Computed values

r²SCAN run on GdPdIn (space group P-62m, no. 189) finished: Gd 5d projected DOS at the Fermi level (states/eV per Gd atom) = 0.66, Gd 4f projected DOS at the Fermi level (states/eV per Gd atom) = 0.052, Pd 4d projected DOS at the Fermi level (states/eV per Pd atom) = 0.15, In 5s projected DOS at the Fermi level (states/eV per In atom) = 0.027, In 5p projected DOS at the Fermi level (states/eV per In atom) = 0.57
r2SCAN shifted to the HSE06 gap run on La2GdSbO7 (space group Imma, no. 74) finished: E_onset (direct absorption, α = 1/μm) = 4.90 eV, calculated E_onset − E_g = 0.51 eV, E_onset (direct absorption, α = 10/μm) = 5.74 eV, α_dir(589 nm) = 0.00 per μm, limiting efficiency of a 0.5-micrometre-thick solar cell based on the direct absorption spectrum = 0.0 %
r²SCAN run on Ca2LaNi2 (space group C2/c, no. 15) finished: interband imaginary permittivity ε″ at 3 eV = 10, interband imaginary permittivity ε″ at 5 eV = 3.3
r2SCAN with spin–orbit coupling run on CaMg2F6 (space group C2/m, no. 12) finished: spin splitting ΔE_VB = 0.00 meV, spin-splitting parameter α of the valence band = 0.00 eV Å, conduction-band spin splitting = 0.00 meV, CB spin-splitting coefficient α = 0.00 eV Å